Simulation summary

* B6HfO18Sr6Zn (space group R-3, #148), O self-interstitial (O_{i}): DFT-r2SCAN binding energy of one added O atom -1.00 eV, volume that one added O atom takes up 17.6 Å³, change of the cell's net moment with one O atom added 0.00 μB